Calculated properties

LC-ωPBE-D3(BJ)/SMD//B3LYP-D4 with no outer waters and a literature proton hydration energy run on aqueous acid–base equilibrium [WO(C₄H₄O₆)(OH)₂(H₂O)] ⇌ [WO₂(C₄H₄O₆)(OH)]⁻ + H⁺ + H₂O, ligand, in any protonation state: L-tartrate (remark: the same calculation in ωB97M-V/SMD missed its lab check; the method's mean absolute error on like measurements is 4.1 log units) finished: acid dissociation constant (pKa) at 25 °C = -0.7
PBE0-D3(BJ)/SMD//B3LYP-D4 with 12 explicit outer waters run on [SeO(OH)₂] = [SeO₂(OH)]⁻ + H⁺ in aqueous solution (remark: the same calculation in ωB97M-V/SMD missed its lab check; the method's mean absolute error on like measurements is 2.2 log units) finished: acid dissociation constant (pKa) at 25 °C = 2.4
ωB97M-V/SMD//B3LYP-D4 with 12 explicit outer waters run on the aqueous equilibrium [NbOF4(H2O)]⁻ ⇌ [NbOF4(OH)]²⁻ + H⁺ (remark: this method missed its lab check; the method's mean absolute error on like measurements is 1.6 log units) finished: acid dissociation constant (pKa) at 25 °C = 6.4, standard free energy of reaction (ΔG°_r, 25 °C) = 36.7 kJ/mol
r2SCAN-D4/SMD//B3LYP-D4 with no outer waters and a literature proton hydration energy run on reaction [Ga(HO₂)(H₂O)₅]²⁺ ⇌ [Ga(HO₂)(OH)(H₂O)₄]⁺ + H⁺ in aqueous solution, ligand, in any protonation state: peroxide (remark: the same calculation in ωB97M-V/SMD missed its lab check; the method's mean absolute error on like measurements is 4.0 log units) finished: acid dissociation constant (pKa) at 25 °C = -0.6
ωB97M-V/C-PCM//B3LYP-D4 with no outer waters and a literature proton hydration energy run on [TaCl₂(OH)₃(H₂O)] = [TaCl₂(OH)₄]⁻ + H⁺ in aqueous solution (remark: the same calculation in ωB97M-V/SMD missed its lab check) finished: acid dissociation constant (pKa) at 25 °C = -3.0
ωB97M-V/SMD//B3LYP-D4 with no outer waters and a literature proton hydration energy run on [TiO(HPO₄)(H₂O)₄] = [Ti(HPO₄)(OH)₃(H₂O)₂]⁻ + H⁺ in aqueous solution, ligand, in any protonation state: phosphate (remark: this method missed its lab check; the method's mean absolute error on like measurements is 4.1 log units) finished: acid dissociation constant (pKa) at 25 °C = -1.2, standard free energy of reaction (ΔG°_r, 25 °C) = -7.0 kJ/mol
PBE0-D3(BJ)/SMD//B3LYP-D4 with no outer waters and a literature proton hydration energy run on the aqueous equilibrium C6H21N4³⁺ ⇌ C6H20N4²⁺ + H⁺, ligand, in any protonation state: triethylenetetramine (remark: the same calculation in ωB97M-V/SMD missed its lab check; the method's mean absolute error on like measurements is 3.8 log units) finished: acid dissociation constant (pKa) at 25 °C = 5.3
ωB97M-V/SMD//B3LYP-D4 with 12 explicit outer waters run on reaction [WO₃(OH)]⁻(aq) ⇌ [WO₄]²⁻(aq) + H⁺(aq) (remark: this method missed its lab check; the method's mean absolute error on like measurements is 1.6 log units) finished: acid dissociation constant (pKa) at 25 °C = 4.1, standard free energy of reaction (ΔG°_r, 25 °C) = 23.2 kJ/mol
PBE0-D3(BJ)/SMD//B3LYP-D4 with no outer waters and a literature proton hydration energy run on the aqueous equilibrium [Mg(H2O)6]²⁺ ⇌ [Mg(OH)(H2O)5]⁺ + H⁺ (remark: the same calculation in ωB97M-V/SMD missed its lab check; the method's mean absolute error on like measurements is 4.1 log units) finished: acid dissociation constant (pKa) at 25 °C = 13.0
PBE0-D3(BJ)/SMD//B3LYP-D4 with no outer waters and a literature proton hydration energy run on [Sn(OH)₂(H₂O)] = [Sn(OH)₃]⁻ + H⁺ in aqueous solution (remark: the same calculation in ωB97M-V/SMD missed its lab check; the method's mean absolute error on like measurements is 4.1 log units) finished: acid dissociation constant (pKa) at 25 °C = 9.3
ωB97M-V/SMD//B3LYP-D4 with no outer waters and a literature proton hydration energy run on [TaF(OH)₄(H₂O)] = [TaF(OH)₅]⁻ + H⁺ in aqueous solution (remark: this method missed its lab check; the method's mean absolute error on like measurements is 4.1 log units) finished: acid dissociation constant (pKa) at 25 °C = 3.5, standard free energy of reaction (ΔG°_r, 25 °C) = 20.0 kJ/mol
ωB97M-V/C-PCM//B3LYP-D4 with no outer waters and a literature proton hydration energy run on acid ionization of [In(NH₃)₂(H₂O)₄]³⁺ in water to H⁺ and the conjugate base [In(NH₃)₂(OH)(H₂O)₃]²⁺ (remark: the same calculation in ωB97M-V/SMD missed its lab check) finished: acid dissociation constant (pKa) at 25 °C = -5.0
r2SCAN-D4/SMD//B3LYP-D4 with 12 explicit outer waters run on [MoCl(OH)₃(H₂O)₂] = [MoCl(OH)₄(H₂O)]⁻ + H⁺ in aqueous solution (remark: the same calculation in ωB97M-V/SMD missed its lab check; the method's mean absolute error on like measurements is 2.6 log units) finished: acid dissociation constant (pKa) at 25 °C = 3.6
PBE0-D3(BJ)/SMD//B3LYP-D4 with 12 explicit outer waters run on the aqueous equilibrium [Co(C2H3O2)(H2O)5]⁺ ⇌ [Co(C2H3O2)(OH)(H2O)4] + H⁺, ligand, in any protonation state: acetate (remark: the same calculation in ωB97M-V/SMD missed its lab check; the method's mean absolute error on like measurements is 2.2 log units) finished: acid dissociation constant (pKa) at 25 °C = 6.6
r2SCAN-D4/SMD//B3LYP-D4 with no outer waters and a literature proton hydration energy run on the aqueous equilibrium [Pd(C2H3N3)(H2O)3]²⁺ ⇌ [Pd(C2H3N3)(OH)(H2O)2]⁺ + H⁺, ligand, in any protonation state: 1,2,4-triazole (remark: the same calculation in ωB97M-V/SMD missed its lab check; the method's mean absolute error on like measurements is 4.0 log units) finished: acid dissociation constant (pKa) at 25 °C = -0.6
ωB97M-V/SMD//B3LYP-D4 with 12 explicit outer waters run on reaction [Sn(OH)₂(H₂O)₄]²⁺ ⇌ [Sn(OH)₃(H₂O)₃]⁺ + H⁺ in aqueous solution (remark: this method missed its lab check; the method's mean absolute error on like measurements is 1.6 log units; a structure keeps a stray imaginary mode) finished: acid dissociation constant (pKa) at 25 °C = 0.1, standard free energy of reaction (ΔG°_r, 25 °C) = 0.6 kJ/mol
ωB97M-V/SMD//B3LYP-D4 with 12 explicit outer waters run on aqueous deprotonation with ligand loss [CuO(H₂O)₄]⁺ → [Cu(OH)₃(H₂O)] + H₂O + H⁺ (remark: this method missed its lab check; the method's mean absolute error on like measurements is 1.6 log units) finished: acid dissociation constant (pKa) at 25 °C = 7.0, standard free energy of reaction (ΔG°_r, 25 °C) = 40.0 kJ/mol
ωB97M-V/SMD//B3LYP-D4 with 12 explicit outer waters plus a DLPNO-CCSD(T) correction found without them run on [AsCl(OH)₂] = [AsOCl(OH)]⁻ + H⁺ in aqueous solution (remark: the same calculation in ωB97M-V/SMD missed its lab check; the method's mean absolute error on like measurements is 1.9 log units) finished: acid dissociation constant (pKa) at 25 °C = 6.2
ωB97M-V/SMD//B3LYP-D4 with no outer waters and a literature proton hydration energy run on the aqueous equilibrium [Zr(C2H4NO2)(OH)3(H2O)] ⇌ [Zr(C2H4NO2)(OH)4]⁻ + H⁺, ligand, in any protonation state: glycinate (remark: this method missed its lab check; the method's mean absolute error on like measurements is 4.1 log units) finished: acid dissociation constant (pKa) at 25 °C = 6.9, standard free energy of reaction (ΔG°_r, 25 °C) = 39.1 kJ/mol
ωB97M-V/SMD//B3LYP-D4 with no outer waters and a literature proton hydration energy run on the aqueous equilibrium [Se(OH)3]⁺ ⇌ [SeO(OH)2] + H⁺ (remark: this method missed its lab check; the method's mean absolute error on like measurements is 4.1 log units) finished: acid dissociation constant (pKa) at 25 °C = -8.7, standard free energy of reaction (ΔG°_r, 25 °C) = -49.8 kJ/mol
r2SCAN-D4/SMD//B3LYP-D4 with 12 explicit outer waters run on the aqueous equilibrium [Fe(OH)2(H2O)4]⁺ ⇌ [Fe(OH)3(H2O)3] + H⁺ (remark: the same calculation in ωB97M-V/SMD missed its lab check; the method's mean absolute error on like measurements is 2.6 log units) finished: acid dissociation constant (pKa) at 25 °C = 5.3
PBE0-D3(BJ)/SMD//B3LYP-D4 with no outer waters and a literature proton hydration energy run on the aqueous equilibrium [VOF(OH)(H2O)3]⁺ ⇌ [VOF(OH)2] + 2 H2O + H⁺ (remark: the same calculation in ωB97M-V/SMD missed its lab check; the method's mean absolute error on like measurements is 4.1 log units) finished: acid dissociation constant (pKa) at 25 °C = -9.8
r2SCAN-D4/SMD//B3LYP-D4 with 12 explicit outer waters run on dissociation of C₇H₅O₃⁻ into H⁺ and C₇H₄O₃²⁻ in water, ligand, in any protonation state: salicylate (remark: the method's mean absolute error on like measurements is 2.0 log units) finished: acid dissociation constant (pKa) at 25 °C = 10.3
ωB97M-V/SMD//B3LYP-D4 with 12 explicit outer waters run on acid ionization of [Co(NH₃)₃(H₂O)₃]³⁺ in water to H⁺ and the conjugate base [Co(NH₃)₃(OH)(H₂O)₂]²⁺ (remark: this method missed its lab check; the method's mean absolute error on like measurements is 1.6 log units; a species may have a lower form) finished: acid dissociation constant (pKa) at 25 °C = 4.0, standard free energy of reaction (ΔG°_r, 25 °C) = 22.8 kJ/mol
r2SCAN-D4/SMD//B3LYP-D4 with no outer waters and a literature proton hydration energy run on reaction [SiO(OH)₃]⁻(aq) ⇌ [SiO₂(OH)₂]²⁻(aq) + H⁺(aq) (remark: the same calculation in ωB97M-V/SMD missed its lab check; the method's mean absolute error on like measurements is 4.0 log units) finished: acid dissociation constant (pKa) at 25 °C = 23.9
ωB97M-V/SMD//B3LYP-D4 with 12 explicit outer waters run on the aqueous equilibrium [In(C6H5N3)(H2O)5]³⁺ ⇌ [In(C6H4N3)(H2O)5]²⁺ + H⁺, ligand, in any protonation state: benzotriazole (remark: this method missed its lab check; the method's mean absolute error on like measurements is 1.6 log units) finished: acid dissociation constant (pKa) at 25 °C = 4.1, standard free energy of reaction (ΔG°_r, 25 °C) = 23.6 kJ/mol
r2SCAN-D4/SMD//B3LYP-D4 with 12 explicit outer waters run on the aqueous equilibrium [MoO3(C2H3O2)(H2O)]⁻ ⇌ [MoO3(C2H3O2)(OH)]²⁻ + H⁺, ligand, in any protonation state: acetate (remark: the same calculation in ωB97M-V/SMD missed its lab check; the method's mean absolute error on like measurements is 2.6 log units; a species often fell apart among outer waters) finished: acid dissociation constant (pKa) at 25 °C = 4.5
PBE0-D3(BJ)/SMD//B3LYP-D4 with 12 explicit outer waters run on ionization equilibrium [Co(C₂H₄NO₂)(H₂O)₄]⁺ ⇌ H⁺ + [Co(C₂H₄NO₂)(OH)(H₂O)₃] in aqueous media, ligand, in any protonation state: glycinate (remark: the same calculation in ωB97M-V/SMD missed its lab check; the method's mean absolute error on like measurements is 2.2 log units) finished: acid dissociation constant (pKa) at 25 °C = 7.6
DLPNO-CCSD(T)/CBS//B3LYP-D4 plus ωB97M-V/SMD solvation with no outer waters and a literature proton hydration energy run on aqueous equilibrium [Cu(C3H2O4)(H2O)2]⁻ ⇌ [Cu(C3H2O4)(OH)]²⁻ + H2O + H⁺, ligand, in any protonation state: malonate (remark: the same calculation in ωB97M-V/SMD missed its lab check; the method's mean absolute error on like measurements is 4.4 log units) finished: acid dissociation constant (pKa) at 25 °C = 9.3
PBE0-D3(BJ)/SMD//B3LYP-D4 with no outer waters and a literature proton hydration energy run on [VO(OH)₂(H₂O)₂] = [VO(OH)₃(H₂O)]⁻ + H⁺ in aqueous solution (remark: the same calculation in ωB97M-V/SMD missed its lab check; the method's mean absolute error on like measurements is 4.1 log units) finished: acid dissociation constant (pKa) at 25 °C = 7.8
DLPNO-CCSD(T)/CBS//B3LYP-D4 plus ωB97M-V/SMD solvation with no outer waters and a literature proton hydration energy run on Si(C₂H₃O₂)(OH)₃(aq) + H₂O = Si(C₂H₃O₂)(OH)₄⁻ + H⁺, ligand, in any protonation state: acetate (remark: the same calculation in ωB97M-V/SMD missed its lab check; the method's mean absolute error on like measurements is 4.4 log units) finished: acid dissociation constant (pKa) at 25 °C = 10.3
r2SCAN-D4/SMD//B3LYP-D4 with no outer waters and a literature proton hydration energy run on the aqueous equilibrium [Co(C2H7NO)(H2O)4]²⁺ ⇌ [Co(C2H7NO)(OH)(H2O)3]⁺ + H⁺, ligand, in any protonation state: ethanolamine (remark: the same calculation in ωB97M-V/SMD missed its lab check; the method's mean absolute error on like measurements is 4.0 log units) finished: acid dissociation constant (pKa) at 25 °C = 8.8